First-principles data

Rb2TeAt6 (space group #87), At_Te⁰ defect, periodic cell with 36 atoms by r2SCAN meta-GGA -> net spin magnetization integrated over the cell 1 Bohr magnetons, max. atomic spin moment m_s 0.277 Bohr magnetons
MnZnF4 (space group Pnc2), neutral Mn interstitial, 24-atom cell by DFT (PBEsol) (remark: not the ground state) -> net spin magnetization integrated over the cell 25 Bohr magnetons, max. atomic spin moment m_s 4.315 Bohr magnetons
Ba3W2O9 (space group #166), Cs_Ba defect (site 2 of 2), 1/6 substitution by r2SCAN meta-GGA -> net spin magnetization integrated over the cell 1 Bohr magnetons, max. atomic spin moment m_s 0.171 Bohr magnetons
InAl3PAs3 (space group #156), V_Al⁰ defect (site 1 of 3), periodic cell with 32 atoms by r2SCAN+D3(BJ)-ATM (remark: doubtful: the moment doesn't fit the electron count, so bands are partly filled on this k-mesh) -> net spin magnetization integrated over the cell 1.556 Bohr magnetons, max. atomic spin moment m_s 0.263 Bohr magnetons
chalcopyrite CuGaSe2 (space group #122), Ti_Cu defect, 1/8 substitution by DFT (PBEsol) (remark: doubtful: the moment doesn't fit the electron count, so bands are partly filled on this k-mesh) -> net spin magnetization integrated over the cell 2.19 Bohr magnetons, max. atomic spin moment m_s 1.287 Bohr magnetons
RaCoTeO6 (space group #149), Ra_i⁰ defect, periodic cell with 27 atoms by HSE06 hybrid DFT -> net spin magnetization integrated over the cell 1 Bohr magnetons, max. atomic spin moment m_s 0.194 Bohr magnetons
Ti4VPd3 (space group #123), Vac_Pd⁰ defect (site 2 of 2), periodic cell with 32 atoms by r2SCAN meta-GGA (remark: doubtful) -> net spin magnetization integrated over the cell 0.000 Bohr magnetons, max. atomic spin moment m_s 0.001 Bohr magnetons
CsK4CuO2Se (space group #123), F_O defect, 1/8 substitution by DFT (PBEsol) (remark: doubtful: the moment doesn't fit the electron count, so bands are partly filled on this k-mesh) -> net spin magnetization integrated over the cell 0.750 Bohr magnetons, max. atomic spin moment m_s 0.050 Bohr magnetons